bare Co(0001) versus amorphous Si3N4 with 4.3 NH2 and 4.3 NH per nm², initial uptake of MoF6 with no inhibitor, precursor at 10 Pa | transition-state theory on r²SCAN+rVV10 (no better than guessing on published processes) (remark: this method missed its lab check on sticking probabilities; first steps on ideal surfaces, not a film's selectivity; one patch of a glass that a learned potential made; the slab has a lower form; this approach missed its lab check on selectivity; uptake on Co(0001) may be too high) | log10 of the uptake rate on Co(0001) over that on Si3N4 (250 °C): 0.2 | log10 of the uptake rate on Co(0001) over that on Si3N4 (400 °C): 0.8